Calculated properties

According to PET-MAD-S 1.6 (machine-learned potential), Si4Ge2CSn [Pm] (remark: doubtful: the cell and its end members may not have kept one structure) has an energy relative to the composition-weighted average of Si₄Ge₃Sn and Si₄C₃Sn in their Pm forms of 38.89 meV atom⁻¹.